According to r²SCAN+rVV10, Bi3InTe4 (I4/mmm) has a ⟨V_Bader⟩(Bi) of 29.9 Å3, a ⟨V_Bader⟩(In) of 25.6 Å3 and a ⟨V_Bader⟩(Te) of 36.8 Å3.
At the DFT (r2SCAN) level, Na2Sc2TiS6 (C2/m) shows a ⟨V_Bader⟩(Na) of 9.3 Å3, a ⟨V_Bader⟩(Sc) of 9.9 Å3, a ⟨V_Bader⟩(Ti) of 8.9 Å3 and a ⟨V_Bader⟩(S) of 30.5 Å3.
According to r²SCAN+rVV10, Ra3Nb2S7 (I4/mmm) has a ⟨V_Bader⟩(Ra) of 29.7 Å3, a ⟨V_Bader⟩(Nb) of 12.3 Å3 and a ⟨V_Bader⟩(S) of 27.4 Å3.
According to DFT (r2SCAN), Y8Ni2Ru (C2/m) has a ⟨V_Bader⟩(Y) of 20.6 Å3, a ⟨V_Bader⟩(Ni) of 33.7 Å3 and a ⟨V_Bader⟩(Ru) of 43.2 Å3.
According to r²SCAN+rVV10, Hg3ZnSe4 (I-42m) has a ⟨V_Bader⟩(Hg) of 26.8 Å3, a ⟨V_Bader⟩(Zn) of 15.0 Å3 and a ⟨V_Bader⟩(Se) of 30.5 Å3.
At the r²SCAN+rVV10 level, Ba3IrCl2 (C2/m) shows a ⟨V_Bader⟩(Ba) of 29.4 Å3, a ⟨V_Bader⟩(Ir) of 40.7 Å3 and a ⟨V_Bader⟩(Cl) of 34.4 Å3.
According to r²SCAN+rVV10, La6BiAs3P2 (C2/m) has a ⟨V_Bader⟩(La) of 23.2 Å3, a ⟨V_Bader⟩(Bi) of 42.3 Å3, a ⟨V_Bader⟩(As) of 36.2 Å3 and a ⟨V_Bader⟩(P) of 34.8 Å3.
At the DFT (r2SCAN) level, Zr4Co3Cu (Pmm2) shows a ⟨V_Bader⟩(Zr) of 14.9 Å3, a ⟨V_Bader⟩(Co) of 18.5 Å3 and a ⟨V_Bader⟩(Cu) of 18.1 Å3.
At the DFT (r2SCAN) level, PaNF (R-3m) shows a ⟨V_Bader⟩(Pa) of 17.7 Å3, a ⟨V_Bader⟩(N) of 13.6 Å3 and a ⟨V_Bader⟩(F) of 12.3 Å3.
According to r²SCAN+rVV10, V2SeS3 (Pm) has a ⟨V_Bader⟩(V) of 8.9 Å3, a ⟨V_Bader⟩(Se) of 24.7 Å3 and a ⟨V_Bader⟩(S) of 22.5 Å3.
At the r²SCAN+rVV10 level, C13H7ClN2O2 (P-1) shows a ⟨V_Bader⟩(C) of 9.5 Å3, a ⟨V_Bader⟩(H) of 6.0 Å3, a ⟨V_Bader⟩(O) of 17.7 Å3, a ⟨V_Bader⟩(N) of 13.4 Å3 and a ⟨V_Bader⟩(Cl) of 30.2 Å3.
According to r²SCAN+rVV10, FrCuNpSe3 (Cmcm) has a ⟨V_Bader⟩(Fr) of 41.1 Å3, a ⟨V_Bader⟩(Cu) of 14.7 Å3, a ⟨V_Bader⟩(Np) of 19.9 Å3 and a ⟨V_Bader⟩(Se) of 33.8 Å3.
At the DFT (r2SCAN) level, Ca8CuZn2 (Cm) shows a ⟨V_Bader⟩(Ca) of 23.1 Å3, a ⟨V_Bader⟩(Cu) of 58.2 Å3 and a ⟨V_Bader⟩(Zn) of 61.5 Å3.
At the DFT (r2SCAN) level, BaTa2Nb2O6 (P4/mmm) shows a ⟨V_Bader⟩(Ba) of 21.6 Å3, a ⟨V_Bader⟩(Ta) of 11.9 Å3, a ⟨V_Bader⟩(Nb) of 13.2 Å3 and a ⟨V_Bader⟩(O) of 11.9 Å3.
According to DFT (r2SCAN), TlAgMg2F6 (Fm-3m) has a ⟨V_Bader⟩(Tl) of 22.2 Å3, a ⟨V_Bader⟩(Ag) of 19.2 Å3, a ⟨V_Bader⟩(Mg) of 4.5 Å3 and a ⟨V_Bader⟩(F) of 12.9 Å3.
According to r²SCAN+rVV10, K2Sc2HfTe6 (C2/m) has a ⟨V_Bader⟩(K) of 22.8 Å3, a ⟨V_Bader⟩(Sc) of 11.8 Å3, a ⟨V_Bader⟩(Hf) of 15.0 Å3 and a ⟨V_Bader⟩(Te) of 46.9 Å3.
According to DFT (r2SCAN), Li2ZnSiSe4 (I-4) has a ⟨V_Bader⟩(Li) of 3.9 Å3, a ⟨V_Bader⟩(Zn) of 14.8 Å3, a ⟨V_Bader⟩(Si) of 8.4 Å3 and a ⟨V_Bader⟩(Se) of 37.7 Å3.
According to r²SCAN+rVV10, C6H7ClIN (Pca21) has a ⟨V_Bader⟩(C) of 11.3 Å3, a ⟨V_Bader⟩(H) of 5.0 Å3, a ⟨V_Bader⟩(N) of 13.9 Å3, a ⟨V_Bader⟩(I) of 47.1 Å3 and a ⟨V_Bader⟩(Cl) of 37.4 Å3.
According to r²SCAN+U+rVV10, Cu2(NO3)4·5H2O (C2/c) has a ⟨V_Bader⟩(Cu) of 9.7 Å3, a ⟨V_Bader⟩(N) of 5.4 Å3, a ⟨V_Bader⟩(H) of 1.7 Å3 and a ⟨V_Bader⟩(O) of 14.3 Å3.
At the DFT (r2SCAN) level, MgPd6Pt5 (Cmmm) shows a ⟨V_Bader⟩(Mg) of 5.1 Å3, a ⟨V_Bader⟩(Pd) of 15.0 Å3 and a ⟨V_Bader⟩(Pt) of 17.2 Å3.
At the r²SCAN+rVV10 level, Rb3La2NpSe6 (C2/m) shows a ⟨V_Bader⟩(Rb) of 29.0 Å3, a ⟨V_Bader⟩(La) of 22.4 Å3, a ⟨V_Bader⟩(Np) of 22.8 Å3 and a ⟨V_Bader⟩(Se) of 40.4 Å3.
According to r²SCAN+rVV10, Cs2ZnZrS4 (Fddd) has a ⟨V_Bader⟩(Cs) of 39.8 Å3, a ⟨V_Bader⟩(Zn) of 13.5 Å3, a ⟨V_Bader⟩(Zr) of 14.5 Å3 and a ⟨V_Bader⟩(S) of 36.9 Å3.
At the DFT (r2SCAN) level, Cu3Ta7O19 (P6_3/m) shows a ⟨V_Bader⟩(Cu) of 14.7 Å3, a ⟨V_Bader⟩(Ta) of 8.9 Å3 and a ⟨V_Bader⟩(O) of 12.3 Å3.
At the DFT (r2SCAN) level, Pt4Ag7 (Cm) shows a ⟨V_Bader⟩(Pt) of 17.9 Å3 and a ⟨V_Bader⟩(Ag) of 15.5 Å3.